We ran PBEsol on BaTi2SnS6 (P4/mmm) (remark: doubtful) and found that its electronic density of states near the Fermi level (within about 0.2 eV) is 0.262 states/eV per atom. When tetragonal TaZrC2 (P4/mmm) is calculated with LDA, the electronic density of states near the Fermi level (within about 0.2 eV) is 0.294 states/eV per atom and the average Fermi velocity is 7.341 10⁵ m/s. When orthorhombic GdScSb4 (Amm2) is calculated with PBE, the electronic density of states near the Fermi level (within about 0.2 eV) is 0.618 states/eV per atom, the spin polarisation in the vicinity of the Fermi level is -20.07 % and the max. atomic spin moment ms is 6.728 μB. When Hf2NbO6 (P-3m1) (-1.5% biaxial strain in the (0001) plane) is calculated with r²SCAN, the electronic density of states near the Fermi level (within about 0.2 eV) is 0.610 states/eV per atom, the energy relative to the unstrained structure is 4.441 meV/atom and the mean in-plane normal stress in the tension-positive convention is -4.875 GPa. When hexagonal TiMoGe2 (P-6m2) is calculated with rSCAN, the electronic density of states near the Fermi level (within about 0.2 eV) is 0.571 states/eV per atom and the average Fermi velocity is 3.776 10⁵ m/s. We ran LDA on tetragonal PdCu2AuSn2 (I4mm) and found that its electronic density of states near the Fermi level (within about 0.2 eV) is 0.285 states/eV per atom. When orthorhombic ordered TiGa0.5Al0.5 (Cmmm) is calculated with PBEsol, the electronic density of states near the Fermi level (within about 0.2 eV) is 0.844 states/eV per atom, the average Fermi velocity is 3.212 10⁵ m/s, the isotropic shear modulus μ (Hill approximation) is 73.93 GPa, the Young's modulus E in the Hill approximation is 185.5 GPa, the ν (Hill average) is 0.254 and the longitudinal acoustic velocity (polycrystalline average) is 6.583 km/s. When L10 TiGa (P4/mmm) (biaxial ε∥ = -1.2%, (001) plane) is calculated with r²SCAN, the electronic density of states near the Fermi level (within about 0.2 eV) is 0.613 states/eV per atom, the average Fermi velocity is 4.719 10⁵ m/s, the energy relative to the unstrained structure is 3.095 meV/atom and the mean in-plane normal stress in the tension-positive convention is -2.441 GPa.